DFT results

When TaAcO4 (P2_1/c, No. 14) is calculated with HSE06 hybrid DFT, the calculated least direct gap is 5.05 eV.

When Cd5Cu2Cs4S8 (C2, No. 5) is calculated with r2SCAN meta-GGA, the density is 4.53 g/cm³, the energy above competing phases is 14 meV/atom and the cohesive energy is 3.04 eV/atom.